Calculated properties

compound  space group  system  theory  remark  result
BiSbTe3  P2/m  Pd on Bi's site, an ordered alloy  r2SCAN+rVV10 with HSE06 band edges  a further charge may be stable; this method missed its lab check  highest stable defect charge state 0.00 e
Cl_O-doped TiO2 anatase (I41/amd) at 1.56% O-site occupancy (9.1×10^20 cm^-3)  -  periodic neutral doping, host r2SCAN lattice, single mirror plane at the site, without spin-orbit coupling  LAK on r2SCAN geometries  not checked against measurements; another form is close in energy, and other methods may prefer it  height of the Fermi level above the conduction band bottom 0.290 eV
α-cristobalite SiO2(101) with a single-silanol density of 4.9 nm⁻²  -  band of the Si-O stretch of O bonded to Hf and Si (mixed with the Hf-O stretch of O bonded to Hf and Si; one mode per cell) at the reacting site after the step O-HfI3* + H → O-HfI2* + HI (earlier: HfI4 binds at O-H and loses I as HI), A_cell = 1.6 nm²  DFT-PBEsol  the product may have lower forms  average interatomic distance in the bonds that stretch 1.622 Å
t-phase Hf0.5Zr0.5O2 (P42/nmc) with 6.25% Li (cation-site basis) and 4.69% compensating O vacancies (O-site basis)  -  zero stress, one Hf15Zr15Li2O61 special quasirandom structure (SQS)  r2SCAN+rVV10  the tetragonal cell is distorted, and is tetragonal only on average; nearer to cubic than to tetragonal  effective coordination number of Li 4.4; average bond length lav of Li 2.067 Å; effective coordination number of Hf 6.5; average bond length lav of Hf 2.122 Å; effective coordination number of Zr 6.8; average bond length lav of Zr 2.153 Å
W substituted on the Cu site at the (211) twin boundary in CuAl2 (θ phase)  -  2.71 solute atoms/nm²  DFT-r2SCAN  may include another fault beside the boundary  shortest tungsten-aluminum distance 2.46 Å; shortest tungsten-copper distance 2.50 Å; Bader partial charge on the W solute -4.10 e; change in grain boundary normal expansion with respect to the clean boundary 0.07 Å
HfZrO4  Pc  Al on Hf's site next to W on Hf's site, polar orthorhombic phase, Hf and Zr in alternate (001) planes, charge -1, spin 1, about C1 symmetry, nucleus: Zr with 7 O at 2.09 to 2.29 Å, 3.38 Å from the atom with the most spin  r2SCAN on HSE06 geometries  hardly checked against measurements for such a metal; the isotropic part is numerically unsure by about 3 MHz; the isotropic part lacks core polarization; in a test radical the isotropic part was over 25% off the all-electron value  a_iso(⁹¹Zr) -5.53 MHz
amorphous phase of In-Ga-Zn-O with 3:2:1 cation stoichiometry  -  O atom (bonded to 2 Ga and 1 Zn; 2.99 Å from the defect) at an O vacancy with one H 2.9 Å away (charge -1; as H on metal; the missing O was bonded to 1 In, 1 Ga and 2 Zn; the metals nearest to the vacant site are Ga at 1.7 Å, In at 1.9 Å, Zn at 2.2 Å, Zn at 2.3 Å and In at 3.6 Å)  DFT-r2SCAN  such values missed their lab check; a learned potential made the glass; it may ionize in a larger cell; metals trap two of the electrons, and in HSE06 such forms are almost never as stable as charge +1  ¹⁷O quadrupole coupling constant (C_Q) 6.17 MHz; ηQ 0.50
a-Ga2O3  -  Ga atom (bonded to 4 O; 1.76 Å from the defect) at an O vacancy (charge +2; the missing O was bonded to 3 Ga; nearest metals Ga at 1.7 Å, Ga at 2.0 Å, Ga at 2.8 Å, Ga at 3.3 Å and Ga at 3.3 Å)  DFT-r2SCAN  not checked against measurements; a learned potential made the glass; includes a lasting rearrangement of the glass; without the cell's charged background, about 0.2 eV higher per unit of positive charge; with the core hole its sign may differ  initial-state Ga 1s core-level binding energy shift relative to the Ga average in the defect-free film 0.34 eV; initial-state Ga 1s core-level binding energy shift relative to the same atom in the defect-free structure 0.23 eV
α-quartz GeO2  P3121  interstitial Ar  DD-RSH-CAM  -  d_min(Ar–O), q = 0 2.54 Å
wurtzite-type GaN with lithium substituted on 8.33% and zirconium on 16.7% of the cation sites  -  zero stress, one Ga36Zr8Li4N48 special quasirandom structure (SQS)  DFT (LDA)  the same calculation in r2SCAN+rVV10 missed its lab check  electronic dielectric constant in the basal plane 6.28; high-frequency relative permittivity ε∞ along c 6.45
amorphous In-Ga-Zn oxide (In:Ga:Zn = 5:1:6)  -  O atom (bonded to 4 In; to 3 In and 1 Zn without the defect; 3.39 Å from the defect) at an O vacancy with one H 2.5 Å away (charge -1; as H on metal; the missing O was bonded to 2 In and 2 Zn; the metals nearest to the vacant site are In at 1.6 Å, In at 1.9 Å, In at 2.5 Å, Zn at 2.5 Å and Zn at 2.8 Å)  HSE06 on r2SCAN geometries  such values missed their lab check; a learned potential made the glass; it may ionize in a larger cell; metals trap two of the electrons, and in HSE06 such forms are almost never as stable as charge +1; includes a lasting rearrangement of the glass  ¹⁷O quadrupole coupling constant (C_Q) -2.64 MHz
amorphous phase of In-Ga-Zn-O with 2:3:1 cation stoichiometry  -  O atom (neighbours Ga at 1.90 Å (which has 3 O), In at 2.15 Å (6 O), In at 2.20 Å (5 O); 3.25 Å from the defect) at an O vacancy (charge 0; the missing O was bonded to 2 Ga and 1 Zn; nearest metals Ga at 1.6 Å, Ga at 1.7 Å, Zn at 2.7 Å, Ga at 3.4 Å and Zn at 3.5 Å), broadening = 1 eV, energy calibrated to expt. ZnO peak  r2SCAN with half a core hole  such values missed their lab check; a learned potential made the glass  O K-edge onset energy (σ = 0.25 Mb) 531.27 eV; center of mass of the O K-edge XAS spectrum between 528 and 548 eV 538.36 eV; O K-edge XAS peak position (1st of 3 peaks) 533.3 eV; absorption peak position E_peak at the O K edge (peak 2 of 3) 536.5 eV; energy position of peak 3 of 3 in the O K-edge absorption spectrum 542.4 eV
out-diffusion of nitrogen at the (100) face of iridium  -  N areal density 1.7 nm⁻², from the energetically preferred site 2.15–4.3 Å below the surface to that in the top 2.15 Å  r2SCAN+rVV10 on rescaled rev-vdW-DF2 geometries  not checked against measurements; the real surface reconstructs, unlike this one; the saddle leads to a state with a displaced host atom; not the effective barrier, as the route passes a lower minimum that would trap the atom  transition-state energy relative to the initial state, excluding zero-point energy 1.73 eV
SiCl3OC(CH3)(CHC(CH3)(O)) adsorbed on Ni/Si-terminated NiSi(010) (axes b < a < c)  -  -  r2SCAN+rVV10//rev-vdW-DF2  the same calculation in rev-vdW-DF2 missed its lab check; a lower, chelated state may have been missed  Ead (negative = bound) -2.86 eV; E_f vs. CH4(g), H2O(g), SiH4(g), HCl(g) and H2(g) 0.17 eV
freestanding (0001)-oriented film of wurtzite ZnO (P63mc, 6 cation layers thick)  -  (2×2) surface cell, OH⁻ on the positive face and H⁺ on the negative face, 3 of each added per 36 Å²  r2SCAN+rVV10  not checked against measurements; unsure, as the film's gap is nearly or fully closed in r2SCAN+rVV10; includes the effect of the field from its faces' net charge  surface excess energy per unit area relative to the parent crystal and gaseous H2O at 0 K, averaged over both sides 0.904 J/m2; energy relative to bulk wurtzite (P63mc) and isolated H2O at 0 K 169.9 meV per cation
an O vacancy with added 2 F near the interface of amorphous Al2O3 on β-Ga2O3(-201)  -  0.7 Å into the amorphous Al2O3 from interface 2  DFT-HSE06  one site in one model; includes a wider rearrangement of the stack; not checked against measurements  binding energy (positive if bound) relative to 2 separate atoms of interstitial F 4.5 Å into the β-Ga2O3 (Fermi level at the CBM of β-Ga2O3) 6.01 eV
hydroxyl-terminated α-Al2O3(0001) at a bridging OH coverage of 15.3 nm⁻²  -  O atom (in C3NiO3; bonded to C; one of 3 alike) of the adsorbed product of the step Ni(CO)4 → Ni(CO)3* + CO, adsorbed at a surface density of 0.73 × 10¹⁴ per cm²  r2SCAN on r2SCAN+rVV10 geometries  the product may have lower forms  O Bader charge (ground state) -1.16 e; max–min spread in initial-state O 1s chemical shifts among like atoms 0.15 eV
Nb4 cluster adsorbed on clean GaN(10-10)  -  lowest total energy among the structures sampled, no cluster-surface reaction  DFT-PBEsol  the same calculation in r2SCAN+rVV10 missed its lab check; the flat form isn't level  E_form per atom (vs. bulk metal) 1.68 eV
the aqueous cleavage of the Ge-O bond of GeH(SiH3)2-OH (a cluster model of SiGe) by acid hydrolysis with H3O⁺  -  3 further explicit waters, etchant at 1 mol/L, associative path  ωB97M-V/SMD//B3LYP-D4  this method missed its lab check  ΔE‡_elec(gas) contribution to ΔG‡ (25 °C) -76.8 kJ/mol; continuum solvation component of the Gibbs free energy barrier at 25 °C 48.1 kJ/mol; zero-point energy contribution to the Gibbs free energy of activation at 25 °C -0.5 kJ/mol; ΔH‡_thermal (25 °C, excl. ZPE) 0.8 kJ/mol; ΔG‡ − ΔH‡ at 25 °C (entropic term, −TΔS‡) 51.4 kJ/mol
the reaction MoOI3* → MoOI2* + I* on Si-terminated Mo5Si3(110)  -  -  RPBE//rev-vdW-DF2  the barrier may be too low, as DFT didn't follow the whole path  reaction barrier measured from the adsorbed reactant 0.25 eV
a single Os adatom on Mo(110)  -  -  DFT-PBEsol  the same calculation in r2SCAN+rVV10 missed its lab check on metal adatoms  energy of adsorption from the free atom (negative for stable adsorption) -8.272 eV
TiB2 (titanium diboride)  P6/mmm, No. 191  F in an interstitial position, F2 partial pressure of 1 bar, provided no compound precipitates  r2SCAN+rVV10 on rescaled r2SCAN geometries  not checked against measurements  log₁₀ ceq (dissolved F atoms per host atom, T = 100 °C) -54.4; log₁₀ ceq (dissolved F atoms per host atom, T = 400 °C) -32.2; log₁₀ ceq (dissolved F atoms per host atom, T = 800 °C) -21.9
surface-hydroxylated bixbyite-structured Y2O3(111) bearing 3.1 bridge-bonded OH per nm²  -  surface Y atom (bonded to 5 O, and to Cl of the adsorbate; 1.2 Å below the adsorbate-free surface's top heavy atom) beside reacted HfCl4 (split into Cl3Hf (on O and Y) and Cl (on Y)), adsorbed at a surface density of 0.52 × 10¹⁴ per cm²  PBEsol ΔSCF on r2SCAN+rVV10 geometries  its lab check passed, but had no case like this; other products may be lower; less sure for a transition metal in a compound  Y 3d5/2 relative binding energy (substrate line set to zero) 0.09 eV
2H-WSe2 (P63/mmc) with Ru on 4.17% of the W sites (6.7×10²⁰ cm⁻³)  -  bulk layered crystal, periodic array of neutral dopants, at the undoped r2SCAN+rVV10 lattice, site symmetry mm2, no spin-orbit coupling  r2SCAN on r2SCAN+rVV10 geometries  not checked against measurements; another form is close in energy, and other methods may prefer it; other states lie between the host-like edges  calculated doping-induced band gap change between the host-like band edges 0.038 eV
F_O in amorphous In-Ga-Zn-O (In:Ga:Zn = 3:1:1)  -  avg. over sites  DFT-HSE06  a learned potential made the glass; not checked against measurements; the sites that gave a value needn't be typical; some of the neutral vacancies are shallow in r2SCAN, and may ionise in a larger cell  Fermi level, counted upwards from the conduction band minimum, at which the ion takes two electrons and parts into a neutral O vacancy and a distant ion (charge +1) 0.83 eV
gaseous Zr(NEt2)2  -  name: bis(diethylamido)zirconium  G0W0@ωB97X-D3(BJ)//ωB97X-D3(BJ)  not checked against measurements; a ground state's spin is unsure; spin-contaminated  negative of the energy of occupied level 19 relative to vacuum, counted from the highest, degenerate levels grouped 20.7 eV; negative of the energy of occupied level 20 relative to vacuum, counted from the highest, degenerate levels grouped 22.7 eV; negative of the energy of occupied level 21 relative to vacuum, counted from the highest, degenerate levels grouped 24.3 eV; negative of the energy of occupied level 22 relative to vacuum, counted from the highest, degenerate levels grouped 27.0 eV; negative of the energy of occupied level 23 relative to vacuum, counted from the highest, degenerate levels grouped 35.5 eV
amorphous InGaZnO4  -  O atom (bonded to 1 In, 1 Ga and 1 Zn; 3.35 Å from the defect) at an O vacancy with one H 2.1 Å away (charge -1; as H on metal; the missing O was bonded to 1 Ga and 2 Zn; the metals nearest to the vacant site are Zn at 1.4 Å, Ga at 1.6 Å, Zn at 2.8 Å, Zn at 3.4 Å and Zn at 3.6 Å)  LAK on r2SCAN geometries  such values missed their lab check; a learned potential made the glass; metals trap two of the electrons, and in HSE06 such forms are almost never as stable as charge +1  ¹⁷O quadrupole coupling constant (C_Q) 4.26 MHz
gaseous InF3(C2H4)  -  name: (ethylene)trifluoroindium  binary-encounter-Bethe (BEB) theory on G0W0 levels//ωB97X-D3(BJ)  this method missed its lab check  maximum total electron-impact ionization cross section 12.4 Å²
WC (tungsten monocarbide)  P-6m2, No. 187  F in an interstitial position, lowest-energy site, F coordinated by 3 W and 6 C  DFT-r2SCAN  -  energy quantum of the softest of the three localised fluorine vibrations with the host held fixed 44 meV; energy quantum of the second-highest of the three localised fluorine vibrations with the host held fixed 102 meV; vibrational quantum hν of F in a rigid host (stiffest of three modes) 102 meV
Be-for-Ta substitution in amorphous Cu50Ta50  -  unweighted average over sites  PBEsol on r2SCAN geometries  not checked against measurements; a learned potential made the glass; only 2 sites gave a value  energy of substitution with Be and Ta chemical potentials taken from the bulk elements 0.54 eV
SiO2 on polar-face GaN  -  O atom (bonded to 1 Si at 1.59 Å and 1 Ga at 1.79 Å with an angle of 121°; 3.0 Å from the defect's centre; 1.3 Å into the amorphous SiO2 from the interface at the N face (000-1) of GaN) at an N dangling bond (backed by three Ga) with O in place of the N (charge 0; 1.0 Å into the GaN from the interface at the N face (000-1) of GaN) in a stack  PBEsol ΔSCF on HSE06 geometries  atoms' shifts narrowly missed their lab check; one small model of the interface  O 1s core-level shift relative to the same atom in the defect-free structure -0.13 eV; initial-state contribution to the O 1s core-level shift relative to the same atom without the defect -0.16 eV; O 1s ΔBE, final-state part (with defect minus without, same atom) 0.03 eV
F-terminated m-HfO2(-111) (18.3 F nm⁻²)  -  Si atom (bonded to 2 H and 2 N) of intact adsorbed SiH2(NHtBu)2, adsorbed at a surface density of 0.76 × 10¹⁴ per cm²  HSE06 ΔSCF on r2SCAN+rVV10 geometries  not checked against measurements; the surface is metastable, as it has a lower form; a bond of the surface opens  core-level Si 2p3/2 binding-energy shift (relative to Si bonded to 2 H and 2 N in gaseous SiH2(NHtBu)2) 0.65 eV